{"formula": "molybdenum phosphide", "sg": "Fm-3m", "xc": "MACE-MPA-0 (machine-learned potential)", "total energy with respect to the WC structure type [meV/atom]": 685.8}
{"formula": "zinc blende vanadium nitride", "xc": "PET-OMat-S (machine-learned potential)", "remark": "not the ground state", "total energy with respect to the WC structure type [meV/atom]": 344.1}
{"formula": "anti-NiAs-type niobium nitride", "case": "initially NiAs-type", "xc": "MACE-MPA-0 (machine-learned potential)", "total energy with respect to the WC structure type [meV/atom]": 84.75}